r2SCAN+rVV10 run on TlMg₂In₂Cl₇ (space group C2/m) finished: conduction-band effective mass = 0.58 mₑ
r2SCAN+rVV10 run on C₇H₆ClNO₄S (space group P1̄) finished: conduction-band effective mass = 8.80 mₑ
r2SCAN run on strontium tantalum oxynitride (space group Ama2) finished: conduction-band effective mass = 0.51 mₑ
r2SCAN+U run on Rb₂FeIF₆ (space group I4/mmm) finished: conduction-band effective mass = 4.60 mₑ